Computed values

ZnHfF6 in R-3, rhombohedral was studied in r2SCAN shifted to the HSE06 gap, where its direct absorption onset at α = 1 μm⁻¹ equals 9.25 eV, its calculated offset of the absorption onset above the band gap equals 0.57 eV, its direct absorption onset at α = 10 μm⁻¹ equals 9.40 eV, its direct absorption coefficient at 589 nm equals 0.00 per μm and its limiting efficiency of a 0.5-micrometre-thick solar cell based on the direct absorption spectrum equals 0.0 %.
Zn7(SO4)2(OH)10 in P-1 was studied in r2SCAN shifted to the HSE06 gap, where its direct absorption onset at α = 1 μm⁻¹ equals 5.93 eV, its calculated offset of the absorption onset above the band gap equals 0.79 eV, its direct absorption onset at α = 10 μm⁻¹ equals 7.01 eV, its direct absorption coefficient at 589 nm equals 0.00 per μm and its limiting efficiency of a 0.5-micrometre-thick solar cell based on the direct absorption spectrum equals 0.0 %.
Within r2SCAN shifted to the HSE06 gap, Na8GeO6 in P6_3cm, hexagonal is found to have a direct absorption onset at α = 1 μm⁻¹ of 3.30 eV, a calculated offset of the absorption onset above the band gap of 0.16 eV, a direct absorption onset at α = 10 μm⁻¹ of 5.16 eV, a direct absorption coefficient at 589 nm of 0.00 per μm and a limiting efficiency of a 0.5-micrometre-thick solar cell based on the direct absorption spectrum of 2.1 %.
NaIn(TeO3)2 in Pbca, orthorhombic was studied in r2SCAN shifted to the HSE06 gap, where its direct absorption onset at α = 1 μm⁻¹ equals 4.59 eV, its calculated offset of the absorption onset above the band gap equals 0.25 eV, its direct absorption onset at α = 10 μm⁻¹ equals 4.80 eV, its direct absorption coefficient at 589 nm equals 0.00 per μm and its limiting efficiency of a 0.5-micrometre-thick solar cell based on the direct absorption spectrum equals 0.0 %.
Within r2SCAN shifted to the HSE06 gap, Hf3TiO8 in P-1, triclinic is found to have a direct absorption onset at α = 1 μm⁻¹ of 4.69 eV, a calculated offset of the absorption onset above the band gap of 0.10 eV, a direct absorption onset at α = 10 μm⁻¹ of 4.98 eV, a direct absorption coefficient at 589 nm of 0.00 per μm and a limiting efficiency of a 0.5-micrometre-thick solar cell based on the direct absorption spectrum of 0.0 %.
La2YTaO7 in Cmcm was studied in r2SCAN shifted to the HSE06 gap, where its direct absorption onset at α = 1 μm⁻¹ equals 5.33 eV, its calculated offset of the absorption onset above the band gap equals 0.32 eV, its direct absorption onset at α = 10 μm⁻¹ equals 5.76 eV, its direct absorption coefficient at 589 nm equals 0.00 per μm and its limiting efficiency of a 0.5-micrometre-thick solar cell based on the direct absorption spectrum equals 0.0 %.
TlCeIn2I6 in R3, rhombohedral was studied in r2SCAN+U shifted to the HSE06 gap, where its direct absorption onset at α = 1 μm⁻¹ equals 3.41 eV, its calculated offset of the absorption onset above the band gap equals 0.42 eV, its direct absorption onset at α = 10 μm⁻¹ equals 4.53 eV, its direct absorption coefficient at 589 nm equals 0.00 per μm and its limiting efficiency of a 0.5-micrometre-thick solar cell based on the direct absorption spectrum equals 1.0 %.
Within r2SCAN+U shifted to the HSE06 gap, Tutton's salt Tl2Fe(SO4)2·6H2O is found to have a direct absorption onset at α = 1 μm⁻¹ of 5.60 eV, a calculated offset of the absorption onset above the band gap of 1.72 eV, a direct absorption onset at α = 10 μm⁻¹ of 6.23 eV, a direct absorption coefficient at 589 nm of 0.00 per μm and a limiting efficiency of a 0.5-micrometre-thick solar cell based on the direct absorption spectrum of 0.0 %.
Within r2SCAN shifted to the HSE06 gap + spin-orbit coupling, Rb4TlBr5 in I4/m, tetragonal is found to have a direct absorption onset at α = 1 μm⁻¹ of 4.17 eV, a calculated offset of the absorption onset above the band gap of 0.00 eV, a direct absorption onset at α = 10 μm⁻¹ of 4.17 eV, a direct absorption coefficient at 589 nm of 0.00 per μm and a limiting efficiency of a 0.5-micrometre-thick solar cell based on the direct absorption spectrum of 0.0 %.
Cs2TlBr3 in C2/m, monoclinic was studied in r2SCAN+rVV10 shifted to the HSE06 gap, where its direct absorption onset at α = 1 μm⁻¹ equals 4.74 eV, its calculated offset of the absorption onset above the band gap equals 0.16 eV, its direct absorption onset at α = 10 μm⁻¹ equals 5.11 eV, its direct absorption coefficient at 589 nm equals 0.00 per μm and its limiting efficiency of a 0.5-micrometre-thick solar cell based on the direct absorption spectrum equals 0.0 %.
Within r2SCAN shifted to the HSE06 gap, Sr2GeO4 in Pnma, orthorhombic is found to have a direct absorption onset at α = 1 μm⁻¹ of 5.62 eV, a calculated offset of the absorption onset above the band gap of 0.07 eV, a direct absorption onset at α = 10 μm⁻¹ of 6.44 eV, a direct absorption coefficient at 589 nm of 0.00 per μm and a limiting efficiency of a 0.5-micrometre-thick solar cell based on the direct absorption spectrum of 0.0 %.
Within r2SCAN shifted to the HSE06 gap, LaAuO3 in Pbcm is found to have a direct absorption onset at α = 1 μm⁻¹ of 3.66 eV, a calculated offset of the absorption onset above the band gap of 0.15 eV, a direct absorption onset at α = 10 μm⁻¹ of 4.10 eV, a direct absorption coefficient at 589 nm of 0.00 per μm and a limiting efficiency of a 0.5-micrometre-thick solar cell based on the direct absorption spectrum of 0.8 %.
PbP6N12H4 in Fmm2, orthorhombic was studied in r2SCAN shifted to the HSE06 gap + spin-orbit coupling, where its direct absorption onset at α = 1 μm⁻¹ equals 4.32 eV, its calculated offset of the absorption onset above the band gap equals 0.11 eV, its direct absorption onset at α = 10 μm⁻¹ equals 5.13 eV, its direct absorption coefficient at 589 nm equals 0.00 per μm and its limiting efficiency of a 0.5-micrometre-thick solar cell based on the direct absorption spectrum equals 0.0 %.
K3NaSn2O6 in C2/m was studied in r2SCAN shifted to the HSE06 gap, where its direct absorption onset at α = 1 μm⁻¹ equals 4.61 eV, its calculated offset of the absorption onset above the band gap equals 0.27 eV, its direct absorption onset at α = 10 μm⁻¹ equals 5.09 eV, its direct absorption coefficient at 589 nm equals 0.00 per μm and its limiting efficiency of a 0.5-micrometre-thick solar cell based on the direct absorption spectrum equals 0.0 %.
C4SBr4 in Pc was studied in r2SCAN+rVV10 shifted to the HSE06 gap, where its direct absorption onset at α = 1 μm⁻¹ equals 4.09 eV, its calculated offset of the absorption onset above the band gap equals 0.22 eV, its direct absorption onset at α = 10 μm⁻¹ equals 4.42 eV, its direct absorption coefficient at 589 nm equals 0.00 per μm and its limiting efficiency of a 0.5-micrometre-thick solar cell based on the direct absorption spectrum equals 0.0 %.
BaMoO4 in Pnma, orthorhombic was studied in r2SCAN shifted to the HSE06 gap, where its direct absorption onset at α = 1 μm⁻¹ equals 5.99 eV, its calculated offset of the absorption onset above the band gap equals 0.10 eV, its direct absorption onset at α = 10 μm⁻¹ equals 6.08 eV, its direct absorption coefficient at 589 nm equals 0.00 per μm and its limiting efficiency of a 0.5-micrometre-thick solar cell based on the direct absorption spectrum equals 0.0 %.
KNa3Al4Se6 in C2/m, monoclinic was studied in r2SCAN+rVV10 shifted to the HSE06 gap, where its direct absorption onset at α = 1 μm⁻¹ equals 2.93 eV, its calculated offset of the absorption onset above the band gap equals 0.28 eV, its direct absorption onset at α = 10 μm⁻¹ equals 3.50 eV, its direct absorption coefficient at 589 nm equals 0.00 per μm and its limiting efficiency of a 0.5-micrometre-thick solar cell based on the direct absorption spectrum equals 5.0 %.
SrBe2MnF8 in C2/m was studied in r2SCAN+U shifted to the HSE06 gap, where its direct absorption onset at α = 1 μm⁻¹ equals 8.25 eV, its calculated offset of the absorption onset above the band gap equals 2.31 eV, its direct absorption onset at α = 10 μm⁻¹ equals 9.75 eV, its direct absorption coefficient at 589 nm equals 0.00 per μm and its limiting efficiency of a 0.5-micrometre-thick solar cell based on the direct absorption spectrum equals 0.0 %.
(H3O)2MgZr2(SO4)6·2H2O in P1 was studied in r2SCAN+rVV10 shifted to the HSE06 gap, where its direct absorption onset at α = 1 μm⁻¹ equals 5.32 eV, its calculated offset of the absorption onset above the band gap equals 1.05 eV, its direct absorption onset at α = 10 μm⁻¹ equals 6.00 eV, its direct absorption coefficient at 589 nm equals 0.00 per μm and its limiting efficiency of a 0.5-micrometre-thick solar cell based on the direct absorption spectrum equals 0.0 %.
K2ZnGeS4 in I-4 was studied in r2SCAN+rVV10 shifted to the HSE06 gap, where its direct absorption onset at α = 1 μm⁻¹ equals 3.71 eV, its calculated offset of the absorption onset above the band gap equals 0.08 eV, its direct absorption onset at α = 10 μm⁻¹ equals 4.24 eV, its direct absorption coefficient at 589 nm equals 0.00 per μm and its limiting efficiency of a 0.5-micrometre-thick solar cell based on the direct absorption spectrum equals 0.5 %.
Within r2SCAN+rVV10 shifted to the HSE06 gap, Cs3NdAc2Se6 in C2/m (remark: 4f levels left out) is found to have a direct absorption onset at α = 1 μm⁻¹ of 3.25 eV, a calculated offset of the absorption onset above the band gap of 0.26 eV, a direct absorption onset at α = 10 μm⁻¹ of 3.43 eV, a direct absorption coefficient at 589 nm of 0.00 per μm and a limiting efficiency of a 0.5-micrometre-thick solar cell based on the direct absorption spectrum of 2.4 %.
Ga(SO4)F in P-1 was studied in r2SCAN shifted to the HSE06 gap, where its direct absorption onset at α = 1 μm⁻¹ equals 7.34 eV, its calculated offset of the absorption onset above the band gap equals 0.78 eV, its direct absorption onset at α = 10 μm⁻¹ equals 8.19 eV, its direct absorption coefficient at 589 nm equals 0.00 per μm and its limiting efficiency of a 0.5-micrometre-thick solar cell based on the direct absorption spectrum equals 0.0 %.
Within r2SCAN+rVV10 shifted to the HSE06 gap, C12H8CoN4 in C2/c, monoclinic is found to have a direct absorption onset at α = 1 μm⁻¹ of 3.74 eV, a calculated offset of the absorption onset above the band gap of 0.05 eV, a direct absorption onset at α = 10 μm⁻¹ of 4.00 eV, a direct absorption coefficient at 589 nm of 0.00 per μm and a limiting efficiency of a 0.5-micrometre-thick solar cell based on the direct absorption spectrum of 0.4 %.
Ba2CaCl6 in Immm, orthorhombic was studied in r2SCAN+rVV10 shifted to the HSE06 gap, where its direct absorption onset at α = 1 μm⁻¹ equals 6.88 eV, its calculated offset of the absorption onset above the band gap equals 0.34 eV, its direct absorption onset at α = 10 μm⁻¹ equals 7.38 eV, its direct absorption coefficient at 589 nm equals 0.00 per μm and its limiting efficiency of a 0.5-micrometre-thick solar cell based on the direct absorption spectrum equals 0.0 %.
Within r2SCAN shifted to the HSE06 gap + spin-orbit coupling, BiGaSnO5 in C2/c, monoclinic is found to have a direct absorption onset at α = 1 μm⁻¹ of 3.32 eV, a calculated offset of the absorption onset above the band gap of 0.55 eV, a direct absorption onset at α = 10 μm⁻¹ of 3.64 eV, a direct absorption coefficient at 589 nm of 0.00 per μm and a limiting efficiency of a 0.5-micrometre-thick solar cell based on the direct absorption spectrum of 2.6 %.
Within r2SCAN+rVV10 shifted to the HSE06 gap, Rb3SmTm2S6 in C2/m, monoclinic (remark: 4f levels left out) is found to have a direct absorption onset at α = 1 μm⁻¹ of 3.86 eV, a calculated offset of the absorption onset above the band gap of 0.67 eV, a direct absorption onset at α = 10 μm⁻¹ of 3.94 eV, a direct absorption coefficient at 589 nm of 0.00 per μm and a limiting efficiency of a 0.5-micrometre-thick solar cell based on the direct absorption spectrum of 0.2 %.
Within r2SCAN+rVV10 shifted to the HSE06 gap, C5H9Al3FN2O12P3 in P-1, triclinic is found to have a direct absorption onset at α = 1 μm⁻¹ of 6.04 eV, a calculated offset of the absorption onset above the band gap of 0.20 eV, a direct absorption onset at α = 10 μm⁻¹ of 6.08 eV, a direct absorption coefficient at 589 nm of 0.00 per μm and a limiting efficiency of a 0.5-micrometre-thick solar cell based on the direct absorption spectrum of 0.0 %.
K2Mn2(P2O7)F2 in Pbcn, orthorhombic was studied in r2SCAN+U shifted to the HSE06 gap, where its direct absorption onset at α = 1 μm⁻¹ equals 6.17 eV, its calculated offset of the absorption onset above the band gap equals 1.29 eV, its direct absorption onset at α = 10 μm⁻¹ equals 8.08 eV, its direct absorption coefficient at 589 nm equals 0.00 per μm and its limiting efficiency of a 0.5-micrometre-thick solar cell based on the direct absorption spectrum equals 0.0 %.
Within r2SCAN shifted to the HSE06 gap, Sr2RhTaO6 in I4/m, tetragonal is found to have a direct absorption onset at α = 1 μm⁻¹ of 3.49 eV, a calculated offset of the absorption onset above the band gap of 0.46 eV, a direct absorption onset at α = 10 μm⁻¹ of 4.35 eV, a direct absorption coefficient at 589 nm of 0.00 per μm and a limiting efficiency of a 0.5-micrometre-thick solar cell based on the direct absorption spectrum of 1.4 %.
LiBiW2O8 in P2/c, monoclinic was studied in r2SCAN shifted to the HSE06 gap, where its direct absorption onset at α = 1 μm⁻¹ equals 3.52 eV, its calculated offset of the absorption onset above the band gap equals 0.17 eV, its direct absorption onset at α = 10 μm⁻¹ equals 4.20 eV, its direct absorption coefficient at 589 nm equals 0.00 per μm and its limiting efficiency of a 0.5-micrometre-thick solar cell based on the direct absorption spectrum equals 1.2 %.
LaMg2VN4 in Pmn2_1, orthorhombic was studied in r2SCAN shifted to the HSE06 gap, where its direct absorption onset at α = 1 μm⁻¹ equals 3.61 eV, its calculated offset of the absorption onset above the band gap equals 0.11 eV, its direct absorption onset at α = 10 μm⁻¹ equals 3.76 eV, its direct absorption coefficient at 589 nm equals 0.00 per μm and its limiting efficiency of a 0.5-micrometre-thick solar cell based on the direct absorption spectrum equals 0.9 %.
Within r2SCAN shifted to the HSE06 gap, Nb-1212 (Sr2GdCu2NbO8) in I4/mcm, tetragonal is found to have a direct absorption onset at α = 1 μm⁻¹ of 3.23 eV, a calculated offset of the absorption onset above the band gap of 0.64 eV, a direct absorption onset at α = 10 μm⁻¹ of 3.32 eV, a direct absorption coefficient at 589 nm of 0.00 per μm and a limiting efficiency of a 0.5-micrometre-thick solar cell based on the direct absorption spectrum of 2.0 %.